First-principles data

Compound  Symmetry  System  Method  Remark  Result
GaN (gallium nitride)  P6₃mc  Be_Ga at an (a+c)-type threading mixed dislocation, 1/3⟨11-23⟩(11̄00) slip system, dislocation line along [0001], lowest-energy core configuration found, 1 defect per 10.4 Å of dislocation length  DFT-r2SCAN  not checked against measurements  ε(0/-1) − E_VBM,bulk at the core 0.79 eV
SiC (silicon carbide)  F4̄3m  substitutional Ni on the Si site at the Si-core 90° Shockley partial, Burgers vector 1/6⟨112⟩, line along ⟨110⟩, glide plane (111), core structure: glide set, with the double-period reconstruction, one defect per 12.3 Å of line  DFT-r2SCAN  not checked against measurements  ε(+1/0) − E_VBM,bulk at the core 0.67 eV; ε(0/-1) − E_VBM,bulk at the core 1.43 eV; charge transition level ε(+2/+1) in the bulk, relative to the VBM 0.03 eV; charge transition level ε(+1/0) in the bulk, relative to the VBM 0.41 eV; charge transition level ε(0/-1) in the bulk, relative to the VBM 0.86 eV
AlAs  F-43m  S on As's site at the As core of the 90° Shockley partial, Burgers vector 1/6⟨112⟩, line along ⟨110⟩, glide plane (111), core structure: glide set, with the double-period reconstruction, one defect per 16.1 Å of line  DFT-r2SCAN  not checked against measurements; includes the potential of a charged line, which depends on the cell  ε(-1/-3) − E_VBM,bulk at the core 0.90 eV
InP (indium phosphide)  F4̄3m  substitutional Ge on the P site at the In-core 90° Shockley partial, Burgers vector 1/6⟨112⟩, line along ⟨110⟩, glide plane (111), core structure: glide set, with the double-period reconstruction, one defect per 16.7 Å of line  DFT-r2SCAN  not checked against measurements  charge transition level ε(0/-1) in the bulk, relative to the VBM 0.12 eV
GaP  F-43m  In on Ga's site at the perfect screw dislocation, Burgers vector 1/2⟨110⟩, line along ⟨110⟩, core structure: glide set, reconstructed with a double period, one defect per 15.4 Å of line  DFT-r2SCAN  not checked against measurements  ε(0/-1) − E_VBM,bulk at the core 1.28 eV
Si (silicon)  Fd3̄m  undissociated screw dislocation with interstitial Ga at its core,, Burgers vector 1/2⟨110⟩, line along ⟨110⟩, core structure: glide set, reconstructed with a double period, one defect per 15.4 Å of line  DFT-r2SCAN  not checked against measurements  ε(0/-1) − E_VBM,bulk at the core 0.37 eV
AlN (aluminum nitride)  P6₃mc  Se substituting for N at a c-type threading screw dislocation (TSD), [0001] Burgers vector, [0001] line, energetically preferred core among those found, defect–defect distance along the line 10.0 Å  DFT-r2SCAN  not checked against measurements  ε(+1/0) − E_VBM,bulk at the core 3.29 eV; charge transition level ε(+1/0) in the bulk, relative to the VBM 4.60 eV